First-principles data

LAK with a full core hole on r2SCAN geometries run on amorphous phase of In-Ga-Zn-O with 2:1:2 cation stoichiometry, O atom (neighbours Ga at 1.89 Å (which has 4 O), In at 2.20 Å (5 O), In at 2.23 Å (6 O), In at 2.35 Å (5 O)), defect-free, quenched sample 5, 1 eV broadening, energy scale calibrated to ZnO's measured peak (remark: such values missed their lab check; a learned potential made the glass) finished: O K-edge onset energy (σ = 0.25 Mb) = 531.41 eV, center of gravity of the O K-edge absorption from 528 to 548 eV = 538.81 eV, location of the 1st of 3 maxima in the O K-edge absorption cross-section = 533.2 eV, O K-edge NEXAFS peak energy (2nd peak out of 3) = 539.8 eV, oxygen K-edge NEXAFS peak position (3rd peak out of 3) = 544.7 eV
ωB97M-V/C-PCM//B3LYP-D4 run on Ge–Si bond oxidation by aqueous H2O2/HF in the GeH(OH)2-SiH3 cluster model of SiGe, 3 further explicit waters, etchant at 1 mol/L, its parts already together, an alternative to the lowest path found, multistep oxidation (remark: this method missed its lab check; ωB97M-V's barriers for Ge and SiGe are far above those from measured etch rates) finished: activation free energy at 25 °C (largest rise from the reactants or any earlier minimum) = 74.0 kJ mol⁻¹
optB86b-vdW on r2SCAN geometries run on NbB2 (P6/mmm, No. 191), iron diffusing by the vacancy mechanism, on Nb's site, paired with a vacancy of Nb (remark: not checked against measurements; an upper bound; activation energies built on it missed their lab check) finished: migration barrier within the (001) plane = 4.54 eV, upper bound on the migration barrier for three-dimensional diffusion = 6.33 eV, highest saddle-point energy for solute jumps, relative to the most stable solute–vacancy pair = 1.42 eV
rev-vdW-DF2 run on reaction Cu(Cp)* → Cu* + (Cp)* on Cu(111) (remark: this method puts whole depositions too far uphill) finished: ΔE of reaction with adsorbates at infinite separation = 0.18 eV
HISS + one-dimensional multiphonon theory with HSE06 coupling run on beta-Si3N4, oxygen–oxygen complex (O_i–O_i), net spin 0 μB at charge 0 and 1 μB at charge -1, in a metastable form at charge -1 (remark: a lower electronic state was found; depends on where the coupling is taken; such values missed their lab check badly, and real capture can be far faster) finished: hole-capture cross section of the -1 charge state at 300 K, direct multiphonon process = 3e-15 cm²
PBEsol on r2SCAN geometries run on Mn_i in amorphous HfO2, charge +3, Fermi level at mid-gap, mean over cells' lowest sites (remark: not checked against measurements; a learned potential made the glass; the glass settled further in some cells; this method may prefer other sites) finished: insertion energy relative to bulk Mn = 0.48 eV, incorporation energy relative to an isolated Mn atom = -4.07 eV
HSE06 hybrid DFT run on C (Fd-3m, No. 227), vacancy–magnesium complex (V_C–Mg_C), charge -3, spin 1/2, about Ci symmetry, nucleus: C with 4 C at 1.53 to 1.55 Å, 2.42 Å from the atom with the most spin, mean of 4 alike finished: A_iso(¹³C) = 8.83 MHz, axial component b of the carbon-13 hyperfine tensor (A∥ = a + 2b) = 1.69 MHz, spin-up minus spin-down electron count in the atom's Voronoi cell = 0.012 electrons, PAW-sphere s spin population of the atom = 0.001 electrons, local p-channel spin population (PAW-sphere projection) = 0.008 electrons
HSE06 hybrid DFT run on HfSiO4 (I41/amd), Cu on Hf's site, net spin 4 μB at charge +1 and 3 μB at charge 0 (remark: the same atoms are lower as another defect; the spin is unsure; such values missed their lab check) finished: effective phonon energy at charge +1, +1/0 configuration coordinate = 28 meV, Franck–Condon shift d_FC in charge state 0, from the geometry of charge state +1 = 1.18 eV, Huang–Rhys factor in charge state 0, starting from the geometry of charge state +1 = 33, effective phonon energy at charge 0, +1/0 configuration coordinate = 29 meV, emission FWHM at 0 K for electron capture in charge state +1 = 0.48 eV
r2SCAN meta-GGA run on Mo3Si (Pm-3n, No. 223), interstitial tin atom (remark: not checked against measurements; it pushes an atom of Si off its site) finished: heat of solution of Sn from bulk tin = 7.60 eV
CCSD(T)//ωB97X-D3(BJ) run on gas-phase dissociative electron attachment e⁻ + NbMe5 → NbMe4 + CH3⁻ (remark: not checked against measurements) finished: 0 K thermochemical threshold energy = 1.95 eV
rev-vdW-DF2 run on single Sr atom on freestanding 1H-phase NbS2 monolayer with two S vacancies on opposite faces at nearest sites, where it lands, in a periodic sheet of 46 atoms finished: Φ (atom side) = 4.84 eV
r2SCAN on r2SCAN+rVV10 geometries run on α-cristobalite SiO2(101) with 4.9 single silanols per nm², C atom (in C7H17HfN2O2; bonded to 3 H and N; one of 2 alike) of the adsorbed product of the step O-Hf(NEtMe)3* + HCOOH → O-Hf(NEtMe)2(O2CH)* + HNEtMe (earlier: Hf(NEtMe)4 binds at O-H and loses NEtMe as HNEtMe), coverage 0.61 per nm² (remark: the product may have lower forms) finished: initial-state Bader charge of C (no core hole) = 0.35 e, Q_Bader of C (final state, incl. core-hole charge) = -0.78 e, adsorbate's uptake of Bader electrons in response to core ionisation (overstates the charge transfer) = 0.09, initial-state ΔBE(C 1s) range across like atoms (max − min) = 0.20 eV
r2SCAN+rVV10 run on a shorted capacitor of polar (Pca21) HfO2 (001) between W(110) electrodes, 8 cation planes thick, bcc W strained to fit the film, abrupt single-domain model, polarization counted from cubic fluorite, with 1/2 O removed and 1/2 N added for each outermost cation at its top interface, polarized toward the top interface (remark: not checked against measurements) finished: normal component of the zero-field polarization for the geometry of the film's central layers, measured from centrosymmetric cubic fluorite = 51.4 μC cm⁻², electric displacement field at the center of the film = 50.5 μC cm⁻², out-of-plane lattice strain in the center of the film relative to bulk under the same in-plane strain = 0.0 %, bulk-averaged out-of-plane polar cation–anion offset Δz_bulk = 0.29 angstrom
LAK on r2SCAN geometries run on amorphous oxide of Ga and Zn in the atomic ratio 1:1, O atom (bonded to 1 Ga and 2 Zn; 3.42 Å from the defect) at an O vacancy (charge +2; the missing O was bonded to 1 Ga and 2 Zn; nearest metals Ga at 2.3 Å, Zn at 2.4 Å, Zn at 2.9 Å, Ga at 2.9 Å and Ga at 3.1 Å) (remark: such values missed their lab check; a learned potential made the glass) finished: C_Q(¹⁷O) = 4.68 MHz
r2SCAN+rVV10//rev-vdW-DF2 run on conversion of one adsorbed Si2H6 to 2 adsorbed SiH3 species on the molybdenum (110) surface precovered by (CH3)3CN at an areal density of 1.7 per nm², 1.75 nm² cell (remark: the same calculation in rev-vdW-DF2 missed its lab check on clean surfaces' barriers; the path may rise further; only an estimate, as no saddle converged; further bonds break past the saddle) finished: E_TS − E(gas-phase reactant) = 0.04 eV
r2SCAN meta-GGA run on substitutional Si on Ta sites at the (11-21) twin boundary of WC-type TaN, most stable site, one solute atom per 0.66 nm² finished: r_min(Si–N) measured from the solute = 1.80 angstrom, net atomic charge of the Si solute (Bader) = 1.16 e, atomic volume of the Si solute (Voronoi) = 12.1 Å3
r2SCAN meta-GGA run on baddeleyite-type HfO2, vacancy–tungsten complex (V_O–W_Hf), on the O site with 3 Hf neighbours at a mean 2.08 Å, net spin 2 μB at charge 0 and 3 μB at charge -1, in a metastable form at charge 0 (remark: the host also self-traps holes; such values missed their lab check) finished: PL FWHM (0 K, hole capture, initial charge -1) = 0.51 eV
LC-ωPBE-D3(BJ)/SMD//B3LYP-D4 run on Si-C bond cleavage of the Si(OH)3-C6H5 cluster by molecular HF in aqueous solution (pristine or plasma-exposed low-k film model), 3 further explicit waters, etchant at 1 mol/L, direct path with no adduct (remark: this method missed its lab check; the change with temperature is unreliable) finished: log₁₀(k_TST/s⁻¹) per bond (80 °C, [etchant] = 1 M) = -7.8
TASK on r2SCAN geometries run on Cl-doped rutile GeO2 (P42/mnm) with 2.08% of the O sites substituted (1.5×10²¹ cm⁻³), periodic array of neutral dopants, at the undoped r2SCAN lattice, no spin-orbit coupling (remark: the same calculation in HSE06 missed its lab check) finished: calculated doping-induced band gap change between the host-like band edges = -0.040 eV
TASK run on V_Ga near the SiO2/(1-100)-oriented GaN interface, 1.5 Å into the GaN from interface 2, at a site bonded to 4 N (remark: one site in one model; the defect moves or rebonds away from this site; the same calculation in HSE06 missed its lab check) finished: U_eff = E(q+1) + E(q−1) − 2E(q) at q = +3 = 1.32 eV, U_eff = E(q+1) + E(q−1) − 2E(q) at q = +2 = -0.23 eV, U_eff = E(q+1) + E(q−1) − 2E(q) at q = +1 = 0.08 eV, U_eff = E(q+1) + E(q−1) − 2E(q) at q = 0 = 0.49 eV
harmonic transition-state theory on RPBE//rev-vdW-DF2 run on SiF3CH3* → SiF2CH3* + F* on the Si-terminated Mo5Si3(110) surface (remark: the reactant is unbound in this method, so this means little) finished: log₁₀ of the forward rate constant k_f (s⁻¹) at 200 °C = -1.5, log₁₀ of the forward rate constant k_f (s⁻¹) at 300 °C = 0.8, log₁₀ of the forward rate constant k_f (s⁻¹) at 400 °C = 2.4
r2SCAN+rVV10 run on zinc blende AlN with Zn on 8.33% of the cation sites and Sn on 8.33% of the cation sites, stress-free, one quasi-random Al40Zn4Sn4N48 cell (remark: not checked against measurements) finished: relative energy with respect to the wurtzite phase = 19.7 meV per formula unit
rev-vdW-DF2 run on Al(CH3)3* → Al(CH3)2* + CH3* on Al-terminated θ-CuAl2(001) with 6.8 preadsorbed I atoms per nm², 1.46 nm² cell (remark: this method missed its lab check on clean surfaces' barriers; the surface itself rearranges; the layer rearranges into a higher form than its reference, and a lower one may exist; any barrier to entering the layer is left out; only an estimate, as no saddle converged) finished: E_TS − E(gas-phase reactant) = 0.26 eV
LC-ωPBE-D3(BJ)/SMD//B3LYP-D4 with no outer waters and a literature proton hydration energy run on aqueous protolysis reaction [Au(C6H5N3)(H2O)3]³⁺ ⇄ [Au(C6H5N3)(OH)(H2O)2]²⁺ + H⁺, ligand, in any protonation state: benzotriazole (remark: the same calculation in ωB97M-V/SMD missed its lab check; the method's mean absolute error on like measurements is 4.1 log units) finished: acid dissociation exponent at 25 °C = -16.2
PBEsol on HSE06 geometries run on InP, vacancy–silicon complex (V_In–Si_In), charge -1, spin 1/2, about C1 symmetry, nucleus: In with 4 P at 2.55 to 2.57 Å, 2.56 Å from the atom with the most spin finished: spin-up minus spin-down electron count in the atom's Voronoi cell = 0.006 electrons
DD-PBE0 run on Cl on O's site in amorphous In-Ga-Zn oxide (In:Ga:Zn = 4:2:3), at an O site originally bonded to In at 2.05 Å, In at 2.10 Å, In at 2.11 Å (remark: a learned potential made the glass; not checked against measurements; one site in one model; includes a lasting rearrangement of the glass) finished: ΔE_rxn of O vacancy filling (½Cl2 reference, charge 0 → +1, E_F = E_C, negative when favored) = -1.37 eV, ΔE_rxn of O vacancy filling (½Cl2 reference, charge +2 → +1, E_F = E_C, negative when favored) = -2.55 eV
optB88-vdW on rev-vdW-DF2 geometries run on bare Ni(111) surface, ordered monolayer of the amine C8H19N (R-NH2 → RNH2*, R = octyl), 4.81 molecules per nm², 1 per cell (remark: not checked against measurements) finished: energy of reaction per attached molecule starting from the unfunctionalised substrate and the gas (negative if downhill) = -1.71 eV
HSE06 hybrid DFT run on Si on Ga's site with added H near the interface of Al2O3 on GaN(0001), 3.5 Å into the GaN from interface 1, the Ga face, (0001), of GaN against Al2O3 (remark: one site in one model; the passivant doesn't stay bonded at the defect; this method missed its lab check) finished: one third of the trace of the 69Ga hyperfine tensor A, atom with the most spin, charge state +1 = 1681.9 MHz
harmonic transition-state theory on RPBE//rev-vdW-DF2 run on Zn(C2H5)2* dissociation into Zn(C2H5)* and C2H5* on Cl-precovered Ir(111) (6.8 Cl/nm²), 1.03 nm² cell (remark: the saddle is mainly another motion than the bond's breaking; may be too fast, as any rise to the separated fragments isn't counted) finished: log₁₀ of the reaction probability per gas-surface collision at 300 °C, without blocking by the layer = -10.3
DD-PBE0 on HSE06 geometries run on GaN, scandium–manganese complex (Sc_Ga–Mn_Ga), charge +1, spin 3/2, about Cs symmetry, nucleus: Ga with 4 N at 1.93 to 2.01 Å, 3.15 Å from the atom with the most spin, mean of 2 alike (remark: the isotropic part lacks core polarization) finished: ⁶⁹Ga isotropic hyperfine coupling = 20.6 MHz, ⁶⁹Ga anisotropic hyperfine parameter b (A∥ = a + 2b) = 1.32 MHz
r2SCAN-D4/SMD//B3LYP-D4 run on the aqueous cleavage of the Si-O bond of Si(CH3)2-O in the ring Si(CH3)2O(SiH2O) (a cluster model of a low-k organosilicate) by HF2⁻, 3 further explicit waters, etchant at 1 mol/L, associative path (remark: this method missed its lab check; no saddle was found, so a constrained structure stands in for it) finished: Gibbs free energy change ΔG on going from the separated reactants to the second TS (Si–O scission) at 25 °C = 14.1 kJ mol⁻¹
transition-state theory on RPBE run on single Os adatom on the Al(111) surface (remark: the same calculation in r2SCAN+rVV10 missed its lab check on barriers; it's partly embedded in the top layer; the prefactor is assumed, and may be tenfold off; only a scale, as the barrier is under 3 kT) finished: atomic exchange rate per path, adatom with surface atom, at 25 °C = 3.9e+12 s⁻¹, atomic exchange rate per path, adatom with surface atom, at 100 °C = 5.4e+12 s⁻¹, atomic exchange rate per path, adatom with surface atom, at 250 °C = 8.4e+12 s⁻¹, atomic exchange rate per path, adatom with surface atom, at 400 °C = 1.1e+13 s⁻¹